{"formula": "amorphous InGaZnO4 (cooled at 270 K/ps)", "case": "O atom (neighbours Ga at 1.86 Å (which has 4 O), Ga at 2.10 Å (4 O), In at 2.16 Å (6 O), In at 2.23 Å (6 O); 2.35 Å from the defect) at interstitial H (charge -1; as H on metal; nearest metals Ga at 1.7 Å, Ga at 1.8 Å, Ga at 2.5 Å, In at 2.8 Å and Ga at 3.2 Å)", "xc": "r2SCAN meta-GGA", "remark": "such values missed their lab check; a learned potential made the glass; usually not the lowest form at this charge; includes a lasting rearrangement of the glass", "quadrupole coupling C_Q of ¹⁷O [MHz]": 1.70, "field-gradient asymmetry η": 0.79}